1. MgScCu2Ga2 in P-3m1: HSE06 (remark: doubtful: it includes the strain energy of another functional's geometry) formation energy from the elements -0.39 eV/atom
2. tetragonal Y2ZrPd9 in P4/mmm, neutral palladium vacancy defect (Vac_Pd) (site 2 of 4), 24-site supercell: HSE06 density of electronic states g(E) within roughly 0.4 eV on either side of the Fermi level 0.208 states/eV per atom
3. hexagonal Sc2ZrO in P63/mmc, (10-10) face, film 10.9 angstroms in thickness: r2SCAN+D3(BJ) work function φ 2.95 eV
4. Sc6RuSe2 in P-62m: MS-B86bl V/N 20.5 Å³/atom
5. tetragonal Ca2TaPt3Ge4 in P-4m2, neutral platinum vacancy defect (Vac_Pt) (5-fold site), 30-atom supercell, referenced to the pure elements: HSE06 (remark: doubtful: it includes the strain energy of another functional's geometry) defect formation enthalpy ΔH_f 2.04 eV
6. hexagonal TiMo3Te8 in P-6m2, neutral tellurium vacancy defect (Vac_Te) (site 1 of 4), 36-site supercell: rVV10 density of electronic states g(E) within roughly 0.4 eV on either side of the Fermi level 0.430 states/eV per atom
7. Ti2PtPdGe2 in Pm, neutral Ge vacancy (site 6 of 8), 48-atom cell: PBEsol calculated energy gap between occupied and unoccupied states 0.000 eV
8. Ga4Se3S in Cm, sheet, 2 layers: r2SCAN+D3(BJ) (remark: doubtful) E_vac − E_VBM 5.88 eV
9. VRh in P4/mmm, (110) surface, 15.3 Å film: HISS (remark: doubtful: it includes the strain energy of another functional's geometry) surface energy per unit area 2.63 J m⁻²
10. trigonal MgZn5S3Te3 in P3m1, phosphorus-on-sulfur substitution (P_S) (next to 4 Zn), 1 out of 9: r²SCAN a 4.084 Å, unit-cell edge length c 20.32 Å, ⟨d_NN⟩ (dopant site, 4-fold coordination) 2.333 Å, atomic volume change ΔΩ/Ω_0 0.012 %
11. hexagonal PdAuO2 in P63/mmc, neutral palladium vacancy defect (Vac_Pd), 32-atom supercell, referenced to the pure elements: r²SCAN defect formation enthalpy ΔH_f 0.57 eV
12. tetragonal BaCuSi2O6 in I4/mmm, neutral interstitial hydrogen (H_i), 40-site supercell: PBEsol calculated max. energy gap near E_F 1.840 eV, calculated energy gap between occupied and unoccupied states 0.075 eV
13. zinc-blende HgSe, zirconium-on-mercury substitution (Zr_Hg), 1 out of 16: SCAN+rVV10 (remark: doubtful: it includes the strain energy of another functional's geometry) energy of substitution -1.56 eV
14. trigonal VW3CN3 in P3m1, (11-20) face, film 7.1 angstroms in thickness: HSE06 density of electronic states g(E) within roughly 0.2 eV on either side of the Fermi level 0.251 states/eV per atom
15. monoclinic Ag2Te2Se in C2/m, (001) face, film 17.1 angstroms in thickness: HISS density of electronic states g(E) within roughly 0.2 eV on either side of the Fermi level 0.557 states/eV per atom
16. monoclinic Al2Ga2TeSeS2 in Cm: LDA V/N 23.6 Å³/atom
17. WMo3C4 in Pmn21, neutral Mo-on-W antisite, 32-atom cell, from the pure elements: PBEsol defect formation enthalpy ΔH_f 0.04 eV
18. WMo2VTe8 in P1, neutral Te-on-Mo antisite (site 1 of 2), 24-atom cell: PBEsol density of electronic states g(E) within roughly 0.4 eV on either side of the Fermi level 0.580 states/eV per atom, total magnetic moment per cell 0.000 μB, largest atomic spin magnetic moment 0.000 μB
19. Fe2PtNiN in P4/mmm, Pd substituting for Ni, 1 in 6: HSEsol total magnetic moment per cell 40.03 μB, largest atomic spin magnetic moment 3.257 μB
20. VBr2I in Cmcm, neutral V vacancy, 32-atom cell: rVV10 density of electronic states g(E) within roughly 0.4 eV on either side of the Fermi level 0.665 states/eV per atom, near-E_F spin polarization 93.25 %, total magnetic moment per cell 11 μB, largest atomic spin magnetic moment 1.869 μB
21. tetragonal Zr2Cu2GeSiP2 in P-4m2, tungsten-on-zirconium substitution (W_Zr), 1 out of 8: TM density of electronic states g(E) within roughly 0.4 eV on either side of the Fermi level 0.283 states/eV per atom
22. cubic Ba3GeO5 in P-43m, sodium-on-barium substitution (Na_Ba), 1 out of 12: r²SCAN calculated max. energy gap near E_F 3.263 eV, calculated energy gap between occupied and unoccupied states 0.000 eV
23. monoclinic Ca2MgRh2 in C2/m: PBEsol+DMFT calculated band gap 0.00 eV
24. wurtzite BP, (10-10) face, film 13.8 angstroms in thickness: PBEsol EA 4.54 eV
25. trigonal MoAs in P3m1, bismuth-on-arsenic substitution (Bi_As), 1 out of 18: HSE06 density of electronic states g(E) within roughly 0.4 eV on either side of the Fermi level 0.366 states/eV per atom
26. rhombohedral La2ZnCrO6 in R-3: HLE16 largest atomic spin magnetic moment 2.553 μB
27. monoclinic InGa3Se3S in Pm, ultrathin sheet, number of layers: 1: evGW0@r2SCAN calculated minimum direct energy gap 3.871 eV
28. tetragonal CaAg2Zn2 in I4/mmm: r²SCAN a 4.227 Å, unit-cell edge length c 11.19 Å
29. cubic Ta2WMn in Fm-3m, (110) face, film 11.1 angstroms in thickness: PBEsol work function φ 4.81 eV
30. SrIr2B2 in Fddd, C substituting for B, 1 in 12: r²SCAN a 6.049 Å, lattice constant b 9.415 Å, unit-cell edge length c 10.69 Å, ⟨d_NN⟩ (dopant site, 4-fold coordination) 2.074 Å, atomic volume change ΔΩ/Ω_0 -0.483 %
31. tetragonal MoCo3Si5 in I-4m2, iridium-on-cobalt substitution (Ir_Co) (next to 8 Si), 1 out of 12: LDA density of electronic states g(E) within roughly 0.4 eV on either side of the Fermi level 0.300 states/eV per atom
32. orthorhombic BaNiSi in Cmce, (001) face, film 15.0 angstroms in thickness: GAM density of electronic states g(E) within roughly 0.2 eV on either side of the Fermi level 0.821 states/eV per atom